First-principles data

Task: estimate the r2SCAN result for Pm6UO12 (R-3).
Answer: cell volume per atom 15.4 Å³ per atom

Q: What does r2SCAN give for Na5CuO4 (P4/nmm)?
A: The cell volume per atom is 12.1 Å³ per atom.

Q: What does r2SCAN+rVV10 give for Cs3Sn2Cl7 (I4/mmm)?
A: The cell volume per atom is 35.5 Å³ per atom.

Q: What does r2SCAN+rVV10 give for RbSrNpCl6 (P-31c)?
A: The cell volume per atom is 34.7 Å³ per atom.

Task: estimate the r2SCAN result for Zr5In2C3 (R-3m).
Answer: cell volume per atom 17.3 Å³ per atom

Q: What does r2SCAN+rVV10 give for RuBrF4 (P1)?
A: The cell volume per atom is 18.4 Å³ per atom.

Task: estimate the r2SCAN result for ScHf4Se8 (R-3m).
Answer: cell volume per atom 23.7 Å³ per atom

Q: What does r2SCAN give for Mg5Pd4In4 (I4/m)?
A: The cell volume per atom is 19.3 Å³ per atom.

Task: estimate the r2SCAN result for Ba2NpTiO6 (Fm-3m).
Answer: cell volume per atom 14.8 Å³ per atom

Task: estimate the r2SCAN result for SrPdNpO6 (P-31c).
Answer: cell volume per atom 14.9 Å³ per atom

Q: What does r2SCAN give for InPaGe2O8 (I-4m2)?
A: The cell volume per atom is 12.7 Å³ per atom.

Task: estimate the r2SCAN result for Hf3Co2NiGa3 (P-62m).
Answer: cell volume per atom 15.1 Å³ per atom

Task: estimate the r2SCAN result for CsLiLa2O4 (Cmcm).
Answer: cell volume per atom 17.8 Å³ per atom

Task: estimate the r2SCAN result for K2TlYF6 (R3).
Answer: cell volume per atom 20.2 Å³ per atom

Task: estimate the r2SCAN+rVV10 result for NdBi3O4Br4 (Amm2).
Answer: cell volume per atom 20.9 Å³ per atom

Q: What does r2SCAN give for La12Cu5Ga (Immm)?
A: The cell volume per atom is 29.3 Å³ per atom.

Task: estimate the r2SCAN result for HoMn2Ge2 (I4/mmm).
Answer: cell volume per atom 17.9 Å³ per atom

Task: estimate the r2SCAN+rVV10 result for Sb8S3 (R-3m).
Answer: cell volume per atom 27.8 Å³ per atom

Q: What does r2SCAN give for BaBe13 (Fm-3c)?
A: The cell volume per atom is 10.7 Å³ per atom.

Q: What does r2SCAN give for Ba2PoO5 (C2/c)?
A: The cell volume per atom is 17.1 Å³ per atom.

Task: estimate the r2SCAN result for Fe2Pd5Al (Pbam).
Answer: cell volume per atom 14.2 Å³ per atom

Task: estimate the r2SCAN result for Sc3RhZn2 (Cmmm).
Answer: cell volume per atom 17.8 Å³ per atom

Q: What does r2SCAN give for Rb4CePa3O12 (Im-3m)?
A: The cell volume per atom is 16.9 Å³ per atom.

Q: What does r2SCAN give for Ce6TiSi2S14 (P3)?
A: The cell volume per atom is 22.9 Å³ per atom.